DFT results

Formula & Case & Functional & Remark & Result \\
\hline
pristine molybdenum (110) substrate & Cl atom (bonded to Al) of intact adsorbed AlCl3, coverage 0.89 per nm² & r2SCAN ΔSCF on r2SCAN+rVV10 geometries & not checked against measurements; at best metastable, as a reacted form is lower; a charge-transfer final state, so the main line may lie higher & Cl 2p3/2 binding energy shift relative to Cl bonded to Al in gas-phase AlCl$_{3}$ (work function of the adsorbate-free surface added) -3.12 eV; Cl 2p3/2 core-level shift minus its initial-state part, both relative to Cl bonded to Al in gas-phase AlCl$_{3}$ and with the adsorbate-free surface work function added -2.06 eV \\
(101) face of alpha-cristobalite SiO$_{2}$ carrying 4.9 hydroxyls per square nanometre as single silanols & Cl atom (in Cl4H2NSi2; bonded to Si; Cl-Si 2.05 Å) of the adsorbed product of the step O-Si(SiCl3)Cl2* + NH3 → O-Si(SiCl3)Cl(NH2)* + HCl (earlier: Si2Cl6 binds at O-H and loses Cl as HCl; SiCl3 = trichlorosilyl), coverage 0.61 per nm² & r2SCAN ΔSCF on r2SCAN+rVV10 geometries & not checked against measurements; the product may have lower forms & Cl 2p3/2 binding energy shift relative to Cl bonded to Si in gas-phase Si$_{2}$Cl$_{6}$ -0.74 eV; initial-state part of BE(Cl 2p3/2) − BE(2p3/2 of Si-bonded Cl in Si$_{2}$Cl$_{6}$ gas) -0.22 eV; final-state term of ΔBE(Cl 2p3/2) vs. gas-phase Si$_{2}$Cl$_{6}$ (reference Cl bonded to Si) -0.52 eV \\
pristine iridium (111) substrate & Cl atom (in Cl3OW; bonded to W, and to Ir of the surface; Cl-W 2.37 Å, Cl-surface Ir 2.45 Å) of reacted WOCl4 (split into Cl3OW (on Ir) and Cl (on Ir)), coverage 0.98 per nm² & PBEsol ΔSCF on r2SCAN+rVV10 geometries & not checked against measurements; other products may be lower & Cl 2p3/2 binding energy shift relative to Cl bonded to W in gas-phase WOCl$_{4}$ (work function of the adsorbate-free surface added) -1.45 eV \\
bare Ru(0001) & Cl atom (bonded to Nb) of intact adsorbed NbCl5, coverage 0.99 per nm² & RPBE ΔSCF on r2SCAN+rVV10 geometries & not checked against measurements; a charge-transfer final state, so the main line may lie higher & shift in chlorine 2p3/2 binding energy, referred to the vacuum level by adding the adsorbate-free surface's work function, from that of Nb-bonded Cl lying 2.27 Å from its heavy neighbor in NbCl$_{5}$ vapor -3.60 eV \\
InGaZnO$_{4}$ (amorphous, 6.9 surface OH per nm²) & Cl atom (bonded to B, and to Zn of the surface) of intact adsorbed BCl3, coverage 0.86 per nm² & HSE06 ΔSCF on r2SCAN+rVV10 geometries & not checked against measurements; one small patch, and a learned potential made the glass; the surface is metastable, as it has a lower form; a bond of the surface opens & Cl 2p3/2 binding energy shift relative to Cl bonded to B in gas-phase BCl$_{3}$ -2.86 eV \\